{"formula": "MgHfNiCu", "sg": "F-43m", "case": "(110) surface, 8.8 Å film", "xc": "PBEsol", "E_surf [J/m2]": 1.7}
{"formula": "RhPtCu4", "sg": "P4/mmm", "case": "(110) surface, 3.8 Å film", "xc": "PBEsol", "E_surf [J/m2]": 2.1}
{"formula": "TiMnRhGe", "sg": "F4̄3m", "case": "(110) surface plane, thickness t = 12.6 Å", "xc": "PBEsol", "E_surf [J/m2]": 2.2}
{"formula": "BaSr₂Pd", "sg": "Cmcm", "case": "(001) surface plane, thickness t = 20.7 Å", "xc": "PBEsol", "E_surf [J/m2]": 0.4}
{"formula": "SrPdGa2", "sg": "R-3m", "case": "(10-10) surface, 9.9 Å film", "xc": "PBEsol", "E_surf [J/m2]": 1.1}
{"formula": "Sc₂SiSe", "sg": "Cmcm", "case": "(110) surface plane, thickness t = 7.6 Å", "xc": "MS0", "remark": "doubtful: it includes the strain energy of another functional's geometry", "E_surf [J/m2]": 1.5}
{"formula": "Mg₃Y₃Rh₂Zn", "sg": "P6̄2m", "case": "(101̄0) surface plane, thickness t = 19.2 Å", "xc": "PET-OMAD-S (machine-learned potential)", "E_surf [J/m2]": 1.1}
{"formula": "Mg₂Cd₃Se₂Te₃", "sg": "I4̄m2", "case": "(100) surface plane, thickness t = 8.9 Å", "xc": "optPBE-vdW", "remark": "doubtful: it includes the strain energy of another functional's geometry", "E_surf [J/m2]": 0.4}
{"formula": "BaCaAu₂", "sg": "Fm3̄m", "case": "(110) surface plane, thickness t = 5.3 Å", "xc": "PBEsol", "E_surf [J/m2]": 0.4}
{"formula": "RuAl2", "sg": "Fddd", "case": "(010) surface, 6.0 Å film", "xc": "r2SCAN+rVV10", "remark": "doubtful: it includes the strain energy of another functional's geometry", "E_surf [J/m2]": 2.8}
{"formula": "TaNi₃", "sg": "R3̄m", "case": "(0001) surface plane, thickness t = 19.2 Å", "xc": "PBEsol", "E_surf [J/m2]": 2.4}
{"formula": "MgZr₂In", "sg": "I4/mmm", "case": "(100) surface plane, thickness t = 8.7 Å", "xc": "r2SCAN+SOC", "remark": "doubtful: it includes the strain energy of another functional's geometry", "E_surf [J/m2]": 1.5}
{"formula": "Mg₃WO₆", "sg": "P2₁/c", "case": "(010) surface plane, thickness t = 10.6 Å", "xc": "HSE06", "E_surf [J/m2]": 1.1}
{"formula": "MnNi₂", "sg": "I4₁/amd", "case": "(001) surface plane, thickness t = 21.5 Å", "xc": "MEAM (force field)", "E_surf [J/m2]": 1.8}
{"formula": "Sr5CaZn6", "sg": "Cmmm", "case": "(010) surface, 8.0 Å film", "xc": "PBEsol", "E_surf [J/m2]": 0.6}
{"formula": "Hf₂CuGa", "sg": "Fm3̄m", "case": "(110) surface plane, thickness t = 9.2 Å", "xc": "HSE06", "remark": "doubtful: it includes the strain energy of another functional's geometry", "E_surf [J/m2]": 1.8}